{"formula": "Pd7GaAs2", "sg": "I4/mmm", "case": "(100) facet, 5.9 Å film", "xc": "WC", "density of states within about 0.2 eV of the Fermi level [states/eV per atom]": 0.423}
{"formula": "Fe8Sn", "sg": "I4/mmm", "xc": "r²SCAN", "remark": "doubtful: it relaxed to a cell whose proportions differ from the given one's by over 8%", "density of states within about 0.2 eV of the Fermi level [states/eV per atom]": 0.674, "spin polarisation near the Fermi level [%]": -51.29, "largest spin moment on one atom [μB]": 2.866}
{"formula": "FeCoNi2", "sg": "P-3m1", "case": "(11-20) facet, 3.7 Å film", "xc": "optB88-vdW", "density of states within about 0.2 eV of the Fermi level [states/eV per atom]": 1.490, "spin polarisation near the Fermi level [%]": -77.64, "largest spin moment on one atom [μB]": 3.030}
{"formula": "CsKPt2O4", "sg": "Amm2", "xc": "optPBE-vdW", "density of states within about 0.2 eV of the Fermi level [states/eV per atom]": 0.594}
{"formula": "HfNb2CN2", "sg": "I4mm", "xc": "rev-vdW-DF2", "density of states within about 0.2 eV of the Fermi level [states/eV per atom]": 0.296}
{"formula": "YScGa", "sg": "P4/nmm", "case": "(100) facet, 8.5 Å film", "xc": "r2SCAN+D3(BJ)+SOC", "density of states within about 0.2 eV of the Fermi level [states/eV per atom]": 1.137}
{"formula": "PaO2", "sg": "Fm-3m", "case": "(110) surface, 5.7 Å film", "xc": "HISS", "density of states within about 0.2 eV of the Fermi level [states/eV per atom]": 0.533}
{"formula": "YbPt3", "sg": "Pm-3m", "case": "(111) facet, 9.3 Å film", "xc": "GGA-PBEsol", "density of states within about 0.2 eV of the Fermi level [states/eV per atom]": 4.667}
{"formula": "La2PtPd2", "sg": "Immm", "case": "(001) surface, 8.0 Å film", "xc": "GGA-PBEsol", "density of states within about 0.2 eV of the Fermi level [states/eV per atom]": 0.731}
{"formula": "HfZrW2C4", "sg": "C2/m", "case": "(010) facet, 6.3 Å film", "xc": "HSE12s", "remark": "doubtful", "density of states within about 0.2 eV of the Fermi level [states/eV per atom]": 0.406}
{"formula": "BaSn2Ge2", "sg": "I4/mmm", "case": "(100) facet, 4.9 Å film", "xc": "mBEEF", "density of states within about 0.2 eV of the Fermi level [states/eV per atom]": 0.494}
{"formula": "Hf3RhCo2Al3", "case": "(10-10)-oriented slab, about 12 Å thick (on the ordered crystal's own axes), with Zr for the outermost Hf", "xc": "HISS", "density of states within about 0.2 eV of the Fermi level [states/eV per atom]": 0.574}